DFT results

Calculations on YHfRh (Pnma) with r2SCAN yield a Drude plasma frequency of 2.45 eV, a √⟨v_F²⟩ of 2.46 ×10⁵ m/s, a ρ<sub>0λ</sub> product of 22.6 ×10⁻¹⁶ Ω m², a lowest Drude plasma frequency of 2.08 eV, a maximum Drude plasma frequency of 2.99 eV and a resistivity–mean free path product along the best axis of 16.5 ×10⁻¹⁶ Ω m².

With r2SCAN, we obtain for MgPt<sub>8</sub>In<sub>2</sub> (Immm, no. 71) an unscreened free-carrier plasma energy ħω_p of 4.18 eV, a minimum unscreened plasma energy over polarizations of 3.70 eV, a plasmonic FOM (−Re ε/Im ε) at 633 nm of 0.37, a solar absorptance of an opaque sample of 35 %, a T<sub>lum</sub> (film thickness 10 nm) of 22 % and a hyperbolic bandwidth of 0.00 eV.

With r2SCAN, we obtain for Na<sub>3</sub>Gd<sub>2</sub>(BO<sub>3</sub>)<sub>3</sub> (Amm2, no. 38) a separation of the two highest valence bands in the VBM spin channel of 0.21 eV.

With r2SCAN, we obtain for La<sub>7</sub>Rh<sub>2</sub>Te<sub>2</sub> (Cm, no. 8) an average Bader charge of La of 0.99 e, an average Bader charge of Rh of -2.05 e and an average Bader charge of Te of -1.42 e.